First-principles data

| Crystal | Case | Theory | Remark | Result |
|---|---|---|---|---|
| Cu2O(100) model of the Cu native oxide, with 5.6 bridging OH sites per nm² | bis(ethylcyclopentadienyl)ruthenium adsorbed on a full inhibitor layer of butylphosphonic acid (bound by BuPO3H2 + OH* → PC4H10O3* + H2O; 5.6 per nm²), 1.43 nm² cell | transition-state theory on optB88-vdW//r2SCAN+rVV10 | not checked against measurements; crowded by its periodic images; with estimated vibrations | 150 °C rate constant for desorption as the intact molecule, as log10(k/s⁻¹) 11.2; 250 °C rate constant for desorption as the intact molecule, as log10(k/s⁻¹) 12.6 |
| Ru(0001) slab with an ordered (2×2) overlayer of O adatoms in threefold hcp positions (¼ monolayer) | surface Ru atom (bonded to 9 Ru; 1.2 Å below the surface's top heavy atom; one of 4 alike) | r2SCAN+rVV10 | - | minimum Ru–Ru bond length 2.55 Å; longest Ru–Ru bond length 2.70 Å |
| Sc-doped wurtzite GaN with Sc on 16.7% of cation sites | (0001) film at +2% biaxial strain, one quasi-random Ga40Sc8N48 cell, single domain | DFT (PBEsol) | not checked against measurements | piezoelectric constant e33 1.64 C/m2; piezoelectric constant e31 -0.33 C/m2; piezoelectric constant e15 -0.17 C/m2; effective e31 of a clamped film -0.99 C/m2 |
| Si(100) 2×1 with both atoms of every dimer bearing one F | etch step (*Ge)2(*GeF)SiF + F(g) → (*Ge)2SiF2 + *GeF• (F• breaking the Si-Ge dimer bond, from the Si side; Ge in place of three of the site's Si neighbours), 1.18 nm² cell | r2SCAN+rVV10 | this method missed its lab check on barriers; no saddle was found; semilocal DFT tends to lower or remove radicals' barriers | activation energy from the initial state 0.00 eV |